First-principles data

Crystal	Symmetry	System	Functional	Remark	Result	lab value
tetragonal CaIn2Si2	P4mm, tetragonal	-	PBEsol	doubtful: the k-mesh, or the interpolation on it, may be too coarse	density of states within about 0.2 eV of the Fermi level 0.170 states/eV per atom	-
rhombohedral ordered InP0.4As0.6	R3m, rhombohedral	ε_biax = -1.5% in the (11-20) plane	PBEsol	-	strain normal to the (11-20) plane 1.149 %	-
trigonal Cd2HgS3	P3m1, trigonal	ε_biax = -1% in the (0001) plane	PBE	-	lowest optical phonon at the zone centre (negative if imaginary) 28.14 cm⁻¹	-
monoclinic NiVFeO4	Cc, monoclinic	-	PBE+U	-	magnetic moment 0.00 μB/atom	NiVFeO4 (spinel, Fd-3m): saturation moment per atom = 0.1 μB
CuGaTe2	P4/mmm	-	r2SCAN	-	volume 22.7 Å³/atom	-
rhombohedral ordered CdS0.5Se0.5	R3m, rhombohedral	ε_biax = -1% in the (0001) plane	PBEsol	-	lattice constant a 4.170 Å; lattice constant c 20.86 Å; density 5.325 g/cm³; mean distance to the nearest neighbour 2.545 Å; shortest distance from Cd to its first shell of neighbours 2.518 Å; longest distance from Cd to its first shell of neighbours 2.632 Å	-
monoclinic Ca4SbNbS8	C2/m, monoclinic	-	PBE	-	lattice constant a 15.24 Å; lattice constant b 5.012 Å; lattice constant c 9.728 Å; density 3.010 g/cm³; mean distance to the nearest neighbour 2.570 Å; β of the conventional cell 110.3 °	-
rhombohedral HfZr4CN4	R3m, rhombohedral	ε_biax = -3% in the (0001) plane	PBE	-	strain normal to the (0001) plane 2.344 %	-
trigonal LuYbAl2O6	P-3m1, trigonal	-	MACE-MPA-0 (machine-learned potential)	-	shear modulus (Hill average) 64.30 GPa; Young's modulus (Hill average) 169.6 GPa; elastic constant C11 210.1 GPa; elastic constant C12 113.5 GPa; elastic constant C13 118.9 GPa; elastic constant C33 297.7 GPa	-
hexagonal NbP	P6_3/mmc, hexagonal	-	PBEsol	-	density of states within about 0.2 eV of the Fermi level 0.674 states/eV per atom	-
monoclinic Mg5ZnS6	C2/m, monoclinic	-2% [100] uniaxial strain	SevenNet-0 (machine-learned potential)	-	volume 17.5 Å³/atom	-
B2 BeNi	-	+1.6% biaxial strain in (001), no Poisson relaxation	PBE	-	density of states within about 0.2 eV of the Fermi level 0.497 states/eV per atom; mean Fermi velocity 4.502 10⁵ m/s; energy relative to the unstrained cell 5.185 meV/atom; mean in-plane stress, positive in tension 5.790 GPa	-